HSE06+D3(BJ) run on substitutional W on the Hf site near the interface of amorphous HfO2 on monolayer WS2, layer: amorphous HfO2, distance from interface 1: 2.8 Å, bonded atoms: 6 O (remark: one site in one model; not converged with the cell's size; this method missed its lab check) finished: transition level above valence band of monolayer WS2 (+2/+1) = 1.96 eV, transition level below conduction band of monolayer WS2 (+2/+1) = 0.10 eV, transition level above valence band of amorphous HfO2 (+2/+1) = 3.24 eV, transition level below conduction band of amorphous HfO2 (+2/+1) = 2.31 eV